Within GFN1-xTB (tight binding), Al3GaP4 (P-43m) is found to have a maximum zone-centre vibrational frequency of the computational cell of 368.9 cm⁻¹ and an alloy formation enthalpy from the F-43m parent compounds GaP and AlP of -35.34 meV/atom.
Sr2HfTiO6 (I4/m) was studied in PBE+U, where its maximum zone-centre vibrational frequency of the computational cell equals 798.7 cm⁻¹.
zinc-blende GaSb (F-43m) was studied in DFT (PBE), where its maximum zone-centre vibrational frequency of the computational cell equals 206.0 cm⁻¹.
Within SevenNet-0 (machine-learned potential), TlInBi2F8 (Cm) is found to have a maximum zone-centre vibrational frequency of the computational cell of 432.6 cm⁻¹ and an alloy formation enthalpy from the P21 parent compounds TlBiF4 and InBiF4 of -3.839 meV/atom.
SnPbS2 (P4/mmm) was studied in DFT (r2SCAN), where its maximum zone-centre vibrational frequency of the computational cell equals 128.8 cm⁻¹.